DFT results

Calculations on BaRh2Ge2 (space group I4/mmm) with r2SCAN yield a formation energy of -0.82 eV per atom.
Calculations on Cu3 F2 O2 (space group P21/c) with r2SCAN yield a formation energy of -1.19 eV per atom.
Calculations on Co7 Mg1 Pd24 (space group Pm-3m) with r2SCAN yield a formation energy of -0.05 eV per atom.
With r2SCAN+rVV10, we obtain for C2 F4 O4 S1 (space group P21/c) a formation energy of -1.46 eV per atom.
Calculations on Ce2 Ga10 Ni1 (space group I4/mmm) with r2SCAN yield a formation energy of -0.51 eV per atom.
Calculations on Ca2 Si3 Zn6 (space group P-62m) with r2SCAN yield a formation energy of -0.33 eV per atom.
With r2SCAN, we obtain for wurtzite-derived ZnSiN2 (no spin) a formation energy of -0.97 eV per atom.
Calculations on Li4 O4 Zr1 (space group Cmcm) with r2SCAN+rVV10 yield a formation energy of -2.61 eV per atom. Experiment gives Li4 O4 Zr1 (phase not stated) a formation enthalpy of -567 kcal/mol (single crystal, 298 K).
Calculations on ordered K0.5Na0.5GaO2 (space group I-4) with r2SCAN yield a formation energy of -2.02 eV per atom.
With r2SCAN, we obtain for C2 Hf2 Ta1 (space group C2/c) a formation energy of -0.82 eV per atom.
With HSE06+D3, we obtain for B2 O6 Pb3 (space group C2/m) a formation energy of -1.76 eV per atom.
With r2SCAN, we obtain for HoMgGe (space group P-62m) a formation energy of -0.66 eV per atom.
With HSE06, we obtain for Cd2 Ga1 N4 P1 (space group I-4) a formation energy of -0.25 eV per atom.
With r2SCAN, we obtain for B2 Cu5 Zr1 (space group Immm) a formation energy of -0.09 eV per atom.
Calculations on YFe2Si2 (space group I4/mmm) with PBEsol yield a formation energy of -0.75 eV per atom.
With r2SCAN, we obtain for Bi1 Pd6 Sc1 (space group Fm-3m) a formation energy of -0.52 eV per atom.
Calculations on Sc5AsSe4 (space group Immm) with r2SCAN+rVV10 yield a formation energy of -1.82 eV per atom.
Calculations on Co16 Cu1 Ru47 (space group Cm) with r2SCAN yield a formation energy of 0.14 eV per atom.
Calculations on ScCd8Al7Sb8Te8 (space group P1) with HSEsol yield a formation energy of -0.41 eV per atom.
Calculations on α-Gd2Mo3O12 with r2SCAN+U yield a formation energy of -2.60 eV per atom.
With r2SCAN+rVV10, we obtain for As1 Be1 Ca2 P1 (space group C2/m) a formation energy of -1.15 eV per atom.
With r2SCAN+rVV10, we obtain for Cu1 Te1 Y2 (space group Cmcm) a formation energy of -0.87 eV per atom.
Calculations on monoclinic BaBiO3 (space group C2/m) with r2SCANh yield a formation energy of -1.97 eV per atom.
Calculations on Ag2 Cd1 S1 Se3 Si1 (space group Pc) with r2SCAN+rVV10 yield a formation energy of -0.46 eV per atom.